Simulation summary

Q: What does DFT (r2SCAN) give for a Zn atom (neighbours O at 1.94, 1.96 and 1.98 Å; H at 1.64 Å; nearest metal Zn at 2.85 Å; 1.64 Å from the defect) at interstitial H (charge -1; as H on metal; nearest metals Zn at 1.6 Å, In at 2.1 Å, Zn at 2.1 Å, Ga at 3.0 Å and In at 3.2 Å) in low-density a-InGaZnO4 model with ρ = 4.75 g·cm⁻³ (remark: such values missed their lab check; a learned potential made the glass; usually not the lowest form at this charge)?
A: The zinc-67 quadrupolar coupling C_Q is 17.6 MHz and the ηQ is 0.85.

Task: estimate the DFT (r2SCAN) result for a Zn atom (bonded to 4 O at 1.95 to 2.08 Å) in amorphous In-Ga-Zn-O (In:Ga:Zn = 1:1:2) (quenched structure 5, no defects) (remark: such values missed their lab check; a learned potential made the glass).
Answer: zinc-67 quadrupolar coupling C_Q -20.2 MHz and ηQ 0.58

Q: What does DFT (r2SCAN) give for a Zn atom (bonded to 4 O; 3.78 Å from the defect) at an O vacancy holding two H (charge +2; as one H on metal and a hydroxyl; the missing O was bonded to 1 In, 1 Ga and 2 Zn; nearest metals Zn at 1.8 Å, Zn at 2.0 Å, Ga at 2.2 Å, In at 2.9 Å and Zn at 3.3 Å) in amorphous In-Ga-Zn oxide (In:Ga:Zn = 2:1:2) (remark: such values missed their lab check; a learned potential made the glass)?
A: The zinc-67 quadrupolar coupling C_Q is 16.6 MHz and the ηQ is 0.59.

Task: estimate the DFT (r2SCAN) result for a Zn atom (bonded to 4 O at 1.94 to 2.15 Å) in amorphous In-Ga-Zn oxide (In:Ga:Zn = 1:1:4) (defect-free, quenched sample 4) (remark: such values missed their lab check; a learned potential made the glass; the sign means little, as η is near 1).
Answer: zinc-67 quadrupolar coupling C_Q -22.8 MHz and ηQ 0.99

Q: What does LAK on r²SCAN geometries give for a Zn atom (bonded to 4 O at 1.89 to 2.05 Å) in amorphous In-Ga-Zn-O (In:Ga:Zn = 2:1:1) (quenched structure 7, no defects) (remark: such values missed their lab check; a learned potential made the glass)?
A: The zinc-67 quadrupolar coupling C_Q is 25.0 MHz.

Q: What does LAK on r²SCAN geometries give for a Zn atom (bonded to 4 O; 3.88 Å from the defect) at interstitial H (charge +1; as a hydroxyl; nearest metals Ga at 2.4 Å, Ga at 2.4 Å, Ga at 2.9 Å, Ga at 3.1 Å and Ga at 3.7 Å) in amorphous Ga-Zn oxide (Ga:Zn = 1:1) (remark: such values missed their lab check; a learned potential made the glass)?
A: The zinc-67 quadrupolar coupling C_Q is -30.4 MHz.

Q: What does r²SCAN with semicore states give for a Zn atom (bonded to 4 O at 1.89 to 1.99 Å) (the higher in coupling of 2 such) in amorphous In-Ga-Zn-O (In:Ga:Zn = 5:1:6) (quenched structure 3, no defects) (remark: such values missed their lab check; a learned potential made the glass)?
A: The zinc-67 quadrupolar coupling C_Q is 24.7 MHz.

Q: What does LAK on r²SCAN geometries give for a Zn atom (bonded to 4 O at 1.94 to 2.00 Å) in amorphous oxide of In and Zn in the atomic ratio 1:1 (quenched structure 2, no defects) (remark: such values missed their lab check; a learned potential made the glass; the sign means little, as η is near 1)?
A: The zinc-67 quadrupolar coupling C_Q is -16.3 MHz.

Task: estimate the LAK on r²SCAN geometries result for a Zn atom (bonded to 4 O; 3.27 Å from the defect) at interstitial H (charge +1; as a hydroxyl; nearest metals Zn at 2.3 Å, In at 2.5 Å, Zn at 2.7 Å, Zn at 2.7 Å and Zn at 2.8 Å) in amorphous oxide of In and Zn in the atomic ratio 1:3 (remark: such values missed their lab check; a learned potential made the glass; includes a lasting rearrangement of the glass).
Answer: zinc-67 quadrupolar coupling C_Q 27.3 MHz

Task: estimate the LAK on r²SCAN geometries result for a Zn atom (bonded to 4 O; 2.63 Å from the defect) at interstitial H (charge +1; as a hydroxyl; nearest metals Ga at 2.5 Å, Zn at 2.6 Å, In at 2.7 Å, In at 2.9 Å and In at 3.1 Å) in amorphous In-Ga-Zn oxide (In:Ga:Zn = 3:1:1) (remark: such values missed their lab check; a learned potential made the glass).
Answer: zinc-67 quadrupolar coupling C_Q -16.7 MHz

Task: estimate the HSE06 on r²SCAN geometries result for a Zn atom (bonded to 4 O; 2.80 Å from the defect) at an O vacancy holding one H (charge +1; as H on metal; the missing O was bonded to 3 In and 1 Ga; nearest metals In at 2.2 Å, In at 2.3 Å, Zn at 2.8 Å, In at 2.8 Å and Ga at 3.3 Å) in amorphous In-Ga-Zn oxide (In:Ga:Zn = 4:1:1) (remark: such values missed their lab check; a learned potential made the glass).
Answer: zinc-67 quadrupolar coupling C_Q 40.9 MHz

Q: What does DFT (r2SCAN) give for a Zn atom (bonded to 5 O; 3.97 Å from the defect) at an O vacancy holding one H (charge +1; as H on metal; the missing O was bonded to 1 Ga and 2 Zn; nearest metals Ga at 1.9 Å, Zn at 2.0 Å, Zn at 2.3 Å, In at 3.0 Å and Ga at 3.4 Å) in amorphous In-Ga-Zn-O (In:Ga:Zn = 5:1:3) (remark: such values missed their lab check; a learned potential made the glass)?
A: The zinc-67 quadrupolar coupling C_Q is 19.0 MHz and the ηQ is 0.46.

Q: What does LAK on r²SCAN geometries give for a Zn atom (bonded to 4 O; 2.20 Å from the defect) at an O vacancy holding one H (charge +1; as H on metal; the missing O was bonded to 1 In and 4 Zn; nearest metals Zn at 1.8 Å, Zn at 2.2 Å, In at 2.2 Å, Zn at 2.6 Å and Zn at 2.7 Å) in amorphous oxide of In and Zn in the atomic ratio 1:5 (remark: such values missed their lab check; a learned potential made the glass)?
A: The zinc-67 quadrupolar coupling C_Q is 19.2 MHz.

Q: What does r²SCAN with semicore states give for a Zn atom (bonded to 5 O at 1.95 to 2.33 Å) in amorphous In-Ga-Zn-O (In:Ga:Zn = 1:2:1) (quenched structure 1, no defects) (remark: such values missed their lab check; a learned potential made the glass)?
A: The zinc-67 quadrupolar coupling C_Q is 14.9 MHz.

Q: What does LAK on r²SCAN geometries give for a Zn atom (bonded to 4 O; 3.14 Å from the defect) at interstitial H (charge -1; as a hydroxyl; nearest metals Ga at 2.3 Å, Ga at 2.5 Å, Ga at 2.6 Å, Zn at 3.1 Å and Zn at 3.1 Å) in amorphous oxide of Ga and Zn in the atomic ratio 1:2 (remark: such values missed their lab check; a learned potential made the glass; metals trap two of the electrons, and in HSE06 such forms are almost never as stable as charge +1)?
A: The zinc-67 quadrupolar coupling C_Q is -15.9 MHz.

Task: estimate the DFT (r2SCAN) result for a Zn atom (bonded to 5 O; 2.90 Å from the defect) at an O vacancy holding one H (charge +1; as H on metal; the missing O was bonded to 1 In and 3 Ga; nearest metals Ga at 1.6 Å, Ga at 2.3 Å, In at 2.4 Å, Ga at 2.5 Å and Ga at 3.1 Å) in amorphous In-Ga-Zn-O (In:Ga:Zn = 1:3:2) (remark: such values missed their lab check; a learned potential made the glass).
Answer: zinc-67 quadrupolar coupling C_Q -18.2 MHz and ηQ 0.34

Q: What does HSE06 on r²SCAN geometries give for a Zn atom (bonded to 3 O at 1.85 to 2.03 Å) in amorphous In-Ga-Zn-O (In:Ga:Zn = 2:2:1) (quenched structure 3, no defects) (remark: such values missed their lab check; a learned potential made the glass)?
A: The zinc-67 quadrupolar coupling C_Q is 47.2 MHz.

Q: What does LAK on r²SCAN geometries give for a Zn atom (bonded to 3 O at 1.83 to 2.06 Å) in amorphous Ga-Zn oxide (Ga:Zn = 1:5) (defect-free, quenched sample 1) (remark: such values missed their lab check; a learned potential made the glass; the sign means little, as η is near 1)?
A: The zinc-67 quadrupolar coupling C_Q is 45.5 MHz.

Task: estimate the LAK on r²SCAN geometries result for a Zn atom (neighbours O at 1.93, 1.99 and 2.09 Å; H at 1.72 Å; nearest metal Zn at 2.71 Å; 1.72 Å from the defect) at interstitial H (charge -1; as H on metal; nearest metals Zn at 1.7 Å, Zn at 1.8 Å, Zn at 1.9 Å, Ga at 3.1 Å and Ga at 3.5 Å) in amorphous oxide of Ga and Zn in the atomic ratio 2:1 (remark: such values missed their lab check; a learned potential made the glass; usually not the lowest form at this charge; includes a lasting rearrangement of the glass).
Answer: zinc-67 quadrupolar coupling C_Q -16.2 MHz and ηQ 0.63

Task: estimate the LAK on r²SCAN geometries result for a Zn atom (bonded to 4 O at 1.86 to 2.08 Å) in amorphous In-Ga-Zn-O (In:Ga:Zn = 2:3:1) (quenched structure 2, no defects) (remark: such values missed their lab check; a learned potential made the glass).
Answer: zinc-67 quadrupolar coupling C_Q -29.2 MHz

Q: What does HSE06 on r²SCAN geometries give for a Zn atom (bonded to 4 O at 1.93 to 1.99 Å) in amorphous In-Ga-Zn oxide (In:Ga:Zn = 4:2:3) (defect-free, quenched sample 4) (remark: such values missed their lab check; a learned potential made the glass)?
A: The zinc-67 quadrupolar coupling C_Q is 20.1 MHz.

Task: estimate the HSE06 on r²SCAN geometries result for a Zn atom (bonded to 5 O; 2.75 Å from the defect) at interstitial H (charge +1; as a hydroxyl; nearest metals Zn at 2.4 Å, Zn at 2.6 Å, Zn at 2.6 Å, In at 2.7 Å and Zn at 2.8 Å) in amorphous oxide of In and Zn in the atomic ratio 1:2 (remark: such values missed their lab check; a learned potential made the glass).
Answer: zinc-67 quadrupolar coupling C_Q 21.7 MHz

Q: What does LAK on r²SCAN geometries give for a Zn atom (bonded to 3 O; to 4 O without the defect; 2.88 Å from the defect) at interstitial H (charge -1; as a hydroxyl; nearest metals Zn at 2.5 Å, Ga at 2.5 Å, In at 2.6 Å, Zn at 2.6 Å and Zn at 2.9 Å) in amorphous In-Ga-Zn-O (In:Ga:Zn = 1:3:6) (remark: such values missed their lab check; a learned potential made the glass; metals trap two of the electrons, and in HSE06 such forms are almost never as stable as charge +1; includes a lasting rearrangement of the glass)?
A: The zinc-67 quadrupolar coupling C_Q is 21.8 MHz.